DFT results

Compound	Symmetry	Method	Result
hexagonal magnesium boron nitride	-	HSE06 hybrid DFT	calculated band gap 2.53 eV
HfTe2	P-3m1	vdW-DF-cx	density 8.29 g/cm³; energy above competing phases -81 meV/atom; states at Fermi level 0.30 per eV per atom
LiSrAs (lithium strontium arsenide)	Pnma	r2SCAN meta-GGA	density 4.04 g/cm³; energy above competing phases -62 meV/atom; cohesive energy 3.29 eV/atom
BaCa7Nb8O24(O2)4	P1	r2SCAN meta-GGA	volume 14.5 Å³/atom